Compound & Functional & Remark & Diffusion barrier of the Ru_CuV_Cu pair along [1-10] [eV] & Diffusion barrier of the Ru_CuV_Cu pair along [11-1] [eV] & Ru interstitial(cy) migration barrier along [11-1] [eV] \\
\hline
Ru diffusion in fcc Cu along the Σ3 (112) symmetric tilt grain boundary with tilt axis [1-10] & r2SCAN meta-GGA & this method missed its lab check & 0.73 & 1.06 & 1.03 \\